Calculated properties

formula & symmetry & case & method & remark & calculated band gap [eV] & measured \\
\hline
In$_2$Se$_2$S & No. 8 & - & RS-DDH & - & 1.65 & - \\
HfNb2Si2C5 & R3m & - & HISS & - & 0.00 & - \\
Zr$_3$MoRu$_2$Si$_3$ & No. 38 & - & HSEsol & - & 0.00 & - \\
Zr$_2$Sn$_3$S$_7$Se$_3$ & No. 156 & - & LDA & - & 0.50 & - \\
ordered W$_{0.5}$Mo$_{0.5}$Pt & No. 47 & - & HISS & - & 0.00 & - \\
Ca2LaTaO6 & R-3 & -1.6% biaxial strain in the (0001) plane & HSE06 & - & 5.32 & - \\
Ni$_2$CuZn & No. 12 & - & r2SCAN & - & 0.00 & - \\
BaB2SiSe6 & P1 & - & M05-2X & - & 5.47 & - \\
In4AlGaP2As4 & Cm & - & PBE0 & doubtful: the k-mesh, or the interpolation on it, may be too coarse & 1.54 & - \\
Na$_3$AsS$_4$ & No. 31 & - & HSE06 & - & 3.47 & - \\
Zn2SeTe & Pmm2 & - & PBEsol & - & 0.97 & ZnSe0.5Te0.5 (alloy, F-43m): band gap = 2.12 eV \\
beta-cristobalite SiO$_2$ & No. 122 & +3% uniaxial strain along [100] & HSE06 & - & 7.41 & unstrained SiO2 (phase not stated): band gap = 9.0 eV (indirect) \\